corundum (alumina), Pt incorporated on the Al sublattice (Pt$_{\mathrm{Al}}$), charge +1, atom: Al with 6 O at 1.82 to 2.06 Å, 2.7 Å from the defect; DFT (r2SCAN); Al Bader charge q (ground state) 2.51 e; Al Bader charge variation ΔQ with respect to the perfect lattice 0.00 e
ZrRu$_{2}$ in P6$_{3}$/mmc, crystal structure from r2SCAN; r2SCAN + Boltzmann transport with a constant relaxation time (remark: this method missed its lab check on Hall coefficients for a constant mean free path; the mean Hall coefficient's sign depends on the scattering that is assumed); normal Hall coefficient at 295 K (low field along a, negative for n-type conduction) 0.295 ×10⁻¹⁰ m³/C; R$_{H}$ (ordinary, B → 0, B ∥ c, T = 295 K, negative if electron-like) -2.28 ×10⁻¹⁰ m³/C; orientationally averaged weak-field ordinary Hall coefficient at 295 K -0.563 ×10⁻¹⁰ m³/C
clean ruthenium (0001) surface, reaction MoO2Cl2 → MoO2Cl* + Cl* at a full inhibitor layer of pyridine (bound by pyridine → pyridine*; 2.5 per nm²), 1.57 nm² surface unit cell; r2SCAN+rVV10 (remark: not checked against measurements; a lower path may exist; the inhibitors move aside, over an unknown barrier; the top may be a constrained point on the way into the layer); transition-state energy referenced to the reactants at infinite separation -0.80 eV
gas-phase ligand-exchange intermediate (reactants TiCl$_{4}$ + BH$_{3}$, products TiHCl$_{3}$ + BH$_{2}$Cl), spin singlet, original and newly formed bonds coexisting; ωB97X-D3(BJ); relative entropy at 298 K and 1 bar (vs. separated reactants) -139.2 J/(mol K); length of the extra titanium-boron bond connecting the two reaction partners 2.23 Å; Ti–B Mayer BO (additional inter-reactant bond) 0.45; length of the extra titanium-hydrogen bond connecting the two reaction partners 1.98 Å; Ti–H Mayer BO (additional inter-reactant bond) 0.26; sum of Hirshfeld atomic charges Σq over the fragment from reactant 1 0.08 e
the gas-phase dissociative electron attachment e⁻ + SiMe2(OSiMe3)2 → SiMe2(OSiMe3) + OSiMe3⁻, parent molecule: octamethyltrisiloxane; ωB97M-V//ωB97X-D3(BJ) (remark: not checked against measurements); 0 K thermochemical threshold energy 3.23 eV
the gas-phase reaction SiCl3(CH2CH2CH3) + Si(OH)(NH2)3 → Si(NH2)3(OSiCl2(CH2CH2CH3)) + HCl, second reactant: a molecular model of a silanol on nitride; surface modeled: silicon nitride; ωB97X-D3(BJ); ΔS of reaction at 1 bar and 298 K -38.9 J/(mol K); reaction zero-point energy change ΔE$_{ZPE}$ -9.1 kJ/mol
initially bare Si0.5Ge0.5(100), with buckled dimers (p(2×2)), after adsorbing 1.6 Br per nm², surface unit cell of 1.23 nm²; rev-vdW-DF2//r2SCAN+rVV10 (remark: one random arrangement of the alloy; r2SCAN+rVV10 missed its lab check on level shifts); vacuum level shift relative to the unmodified surface, referenced to the electrostatic potential deep in the slab 0.35 eV
the gas-phase dissociative ionization e⁻ + CoCp(NH3) → Co(NH3) + Cp⁺ + 2 e⁻; r2SCAN-D4//ωB97X-D3(BJ) (remark: not checked against measurements; a ground state's spin is unsure); 0 K thermochemical threshold energy 11.72 eV